Simulation summary

BEEF-vdW predicts that Mn_Pd (10-fold site) in a sheet of Pd5SnSe2 (sublattice concentration 1/20) (remark: doubtful: it includes the strain energy of another functional's geometry) has a substitution energy of -0.10 eV. PET-MAD-S 1.6 (machine-learned potential) predicts that Zr_Ti in Ti3Se4 (P63/m) (sublattice concentration 1/12) has a substitution energy of -0.36 eV. HSE06 hybrid DFT predicts that Ba_Sr in SrTiO3 (R-3c) (sublattice concentration 1/8) (remark: doubtful) has a substitution energy of 0.34 eV. r2SCAN meta-GGA predicts that In substituting for Al (3-fold site) in Ba3Al5 (P63/mmc) (1 in 20) has a substitution energy of -0.52 eV. HSE06 hybrid DFT gives In_Sn (site 1 of 3) in Sr2Cu3ZnSn4 (C222) (sublattice concentration 1/12) a substitution energy of 0.07 eV. r2SCAN meta-GGA gives Ta_Cu in ilmenite-type CuVO3 (R-3) (sublattice concentration 1/8) a substitution energy of -4.54 eV. DFT (PBEsol) gives Zr_Ti (site 2 of 2) in Bi2Ti4O11 (C2/m) (sublattice concentration 1/8) a substitution energy of -0.57 eV. HSE06 hybrid DFT gives Lu_Sc in Sc2HfIn (P4/mmm) (sublattice concentration 1/16) a substitution energy of 0.16 eV. PET-MAD-S 1.6 (machine-learned potential) gives Ga substituting for In in Ca2Zn3In (Cm) (1 in 4) a substitution energy of -0.12 eV. r2SCAN+rVV10 gives Be substituting for Al in Sr2AlNbO6 (Fm-3m) (1 in 4) a substitution energy of 5.03 eV. DFT (PBEsol) gives P_As (site 1 of 3) in In3Ga2AlAs6 (P1) (sublattice concentration 1/18) a substitution energy of -0.07 eV. HSE06 hybrid DFT predicts that Mn_Ge in Ti5Ge3 (P63/mcm) (sublattice concentration 1/12) has a substitution energy of 4.17 eV. vdW-DF gives S_O (next to 2 Ni) in Y2Ni2O7 (Fd-3m) (sublattice concentration 1/28) (remark: doubtful: it includes the strain energy of another functional's geometry) a substitution energy of 3.27 eV. HSE06 hybrid DFT predicts that Hg_Ga in GaAl3As2Sb2 (P3m1) (sublattice concentration 1/4) (remark: doubtful: it includes the strain energy of another functional's geometry) has a substitution energy of 1.25 eV. DFT (PBEsol) gives Mn_Co in NbIrCo2 (P4/mmm) (sublattice concentration 1/16) a substitution energy of 0.28 eV. r2SCAN-L gives Ni substituting for Co in CoAuSn6 (R-3) (1 in 4) (remark: doubtful: it includes the strain energy of another functional's geometry) a substitution energy of -0.60 eV.